{"compound": "HfTa5N6", "space_group": "P-62m", "system": "neutral N vacancy, N-rich", "method": "DFT (r2SCAN)", "ΔEf [eV]": 3.22}
{"compound": "BaBi2O4", "space_group": "C2/m", "system": "interstitial C", "method": "the study of a defect (r2SCAN+rVV10, against HSE06's band edges)", "mid-gap defect formation energy in the most favourable chemical-potential limit [eV]": 2.68, "interstitial E_f at EF = Eg/2 (elemental chemical potential) [eV]": 1.12}
{"compound": "KLa2NbO6", "space_group": "C2/m", "method": "DFT (r2SCAN)", "ρ [g cm⁻³]": 5.32, "decomposition energy (negative if stable) [meV/atom]": -32, "atomization energy per atom [eV per atom]": 6.51}
{"compound": "famatinite-type Cu3AsSe4", "system": "(102) surface", "method": "r2SCAN+rVV10", "γ_surf [J/m^2]": 0.44}
{"compound": "CdZn2Te2S", "space_group": "Cmc21", "method": "r2SCAN+rVV10", "B0 [GPa]": 56}
{"compound": "Nb5ZnSb2", "space_group": "I4/mcm", "system": "(100) surface", "method": "DFT (r2SCAN)", "γ_surf [J/m^2]": 1.70}
{"compound": "ordered Ba0.8Ca0.2TiO3", "space_group": "P4/mmm", "method": "r2SCAN+U", "magnetization M [μB/atom]": 0.00}
{"compound": "ZrZnAl2", "space_group": "P4/mmm", "system": "(111) surface", "method": "RPBE", "remark": "on (111), C next to Al and Zr, O to Zr, at a higher saddle than the lowest, with the bond at 1.33 Å", "transition-state energy ETS for dissociative adsorption of CO2 with the RPBE functional [eV]": 0.10}